SevenNet-0 (machine-learned potential) gives CoFe2O4 in Fd-3m (+0.5% biaxial strain in the (001) plane) a mean atomic volume of 11.2 A^3/atom. PET-OMAD-S (machine-learned potential) predicts that rhombohedral SnHgSTe in No. 160 has a formation energy from the elements of -0.10 eV/atom.